Q: What does r2SCAN give for Mn$_3$In (No. 139)?
A: The calculated E$_{gap}$ is 0.0 eV.

Q: What does HSE06 give for ThPdSn (F-43m)?
A: The calculated smallest direct band-gap energy E$_g$,dir is 0.76 eV.

Q: What does r2SCAN give for β-Mg$_3$As$_2$ (No. 164)?
A: The incompressibility is 59 GPa, the shear modulus is 26 GPa and the elastic modulus is 69 GPa.

Q: What does r2SCAN+U give for pyrophanite (MnTiO$_3$)?
A: The calculated smallest direct band-gap energy E$_g$,dir is 2.70 eV.

Task: estimate the r2SCAN+U result for monoclinic NaNiO$_2$.
Answer: mass density 4.80 g/cm3 and signed distance to the hull of all other phases (positive above) -39 meV/atom
Experiment gives it a density of 4.72 g/cm³ (monoclinic low-temperature form).

Task: estimate the HSE06 result for AgBr (No. 156).
Answer: ΔE$_f$ -0.5 eV per atom
Measurements on AgBr (Fm-3m) find a formation enthalpy of -100.37 kJ/mol, or -0.52013 eV/atom (298 K).

Task: estimate the r2SCAN+rVV10 result for Ac$_3$SbO$_3$F$_3$ (No. 160).
Answer: ΔE$_f$ -3.7 eV per atom

Task: estimate the r2SCANh result for YCuOS (No. 129).
Answer: cell volume per atom 15 Å³ per atom

Task: estimate the PBE result for LuGeF$_5$ (No. 4).
Answer: cell volume per atom 16 Å³ per atom

Q: What does PBE give for ReGa$_2$Ge (No. 14)?
A: The cell volume per atom is 19 Å³ per atom.

Task: estimate the r2SCAN result for Ba$_2$(BO$_3$)(NO$_3$) (No. 31).
Answer: ΔE$_f$ -2.1 eV per atom

Q: What does r2SCAN+rVV10 give for Li$_2$HfAs$_2$ (No. 164)?
A: The mass density is 6.26 g/cm3, the signed distance to the hull of all other phases (positive above) is -38 meV/atom, the cohesive energy (E$_{coh}$) is 4.19 eV per atom and the density of states at the Fermi energy is 0.05 per eV per atom.